DFT results

When RuIn2 (space group I4/mcm) (on the lattice of RuSn2) is calculated with DFT-r2SCAN, the mean distance to the nearest neighbour is 2.692 Å and the mean distance from the In site to its 15 nearest neighbours is 3.301 Å.
We ran DFT-PBEsol on Cu₂Ni₃Co₃ (space group Pmn2₁, No. 31) ([010], [100] shear strain component = +1.5%) and found that its mean distance to the nearest neighbour is 2.428 Å, its shortest distance from Ni to its first shell of neighbours is 2.420 Å and its longest distance from Ni to its first shell of neighbours is 2.501 Å.
When Ga₂Se₃ (space group P6₁, No. 169) (+1% equibiaxial strain in (101̄0), other strain components zero) is calculated with DFT-HSE06, the mean distance to the nearest neighbour is 2.388 Å, the shortest distance from Se to its first shell of neighbours is 2.339 Å and the longest distance from Se to its first shell of neighbours is 2.489 Å.
When Ga₄Zn₃Sr₂Si (space group P4̄m2, No. 115) (+1.6% equibiaxial strain in (001), other strain components zero) is calculated with DFT-r2SCAN, the mean distance to the nearest neighbour is 2.731 Å, the shortest distance from Ga to its first shell of neighbours is 2.544 Å and the longest distance from Ga to its first shell of neighbours is 2.614 Å.
When Mo3Pt12Al (space group P4/mmm) (on the lattice of Cr3Pt12Al) is calculated with DFT-PBEsol, the mean distance to the nearest neighbour is 2.724 Å and the mean distance from the Mo site to its 12 nearest neighbours is 2.734 Å.
We ran DFT-r2SCAN on Ga₃SbAs₄ (space group P3m1, No. 156) (lattice fixed to that of Ga₃AlAs₄) and found that its mean distance to the nearest neighbour is 2.415 Å and its mean distance from the Sb site to its 4 nearest neighbours is 2.684 Å.
We ran DFT-PBEsol on RuNi2Ga (space group P4/mmm) (on the lattice of FeNi2Ga) and found that its mean distance to the nearest neighbour is 2.515 Å and its mean distance from the Ru site to its 12 nearest neighbours is 2.519 Å.
When In3PSb2 (space group Cm) (on the lattice of In3AsSb2) is calculated with DFT-PBEsol, the mean distance to the nearest neighbour is 2.799 Å and the mean distance from the P site to its 6 nearest neighbours is 2.878 Å.
When Ag₃PS₄ (space group I4̄2m, No. 121) (-3% equibiaxial strain in (001), other strain components zero) is calculated with DFT-HSE06, the mean distance to the nearest neighbour is 2.213 Å, the shortest distance from P to its first shell of neighbours is 2.033 Å and the longest distance from P to its first shell of neighbours is 2.033 Å.
We ran DFT-HSE06 on YbBiO4 (space group I41/amd) (on the lattice of YbVO4) and found that its mean distance to the nearest neighbour is 1.933 Å and its mean distance from the Bi site to its 4 nearest neighbours is 1.895 Å.
When HNiOF (space group R3m, No. 160) (noncoplanar tetrahedral spin state) is calculated with DFT-PBEsol, the mean distance to the nearest neighbour is 1.392 Å.
We ran DFT-r2SCAN on CaLi₂PH (space group Cmcm, No. 63) (lattice fixed to that of Li₂SrPH) and found that its mean distance to the nearest neighbour is 2.216 Å and its mean distance from the Ca site to its 4 nearest neighbours is 2.817 Å.
We ran r2SCAN+rVV10 on Ge₂TeSe₆ (space group C2/m, No. 12) (+1.6% equibiaxial strain in (010), other strain components zero) and found that its mean distance to the nearest neighbour is 2.601 Å, its shortest distance from Te to its first shell of neighbours is 2.784 Å and its longest distance from Te to its first shell of neighbours is 2.808 Å.
When Gd₂B₃C₂ (space group Cmmm, No. 65) (ε = +1.5% along [001], all other strain components zero) is calculated with DFT-PBEsol, the mean distance to the nearest neighbour is 1.782 Å, the shortest distance from C to its first shell of neighbours is 1.441 Å and the longest distance from C to its first shell of neighbours is 1.531 Å.
When AuEu (space group Cmcm, No. 63) (+1.6% equibiaxial strain in (001), other strain components zero) is calculated with DFT-PBEsol, the mean distance to the nearest neighbour is 3.037 Å, the shortest distance from Au to its first shell of neighbours is 2.931 Å and the longest distance from Au to its first shell of neighbours is 3.208 Å.
When Pb₄Na₂Rb₂SbAs₃ (space group Cm, No. 8) (+2% equibiaxial strain in (001), other strain components zero) is calculated with DFT-HSE06, the mean distance to the nearest neighbour is 2.976 Å, the shortest distance from Pb to its first shell of neighbours is 2.811 Å and the longest distance from Pb to its first shell of neighbours is 3.000 Å.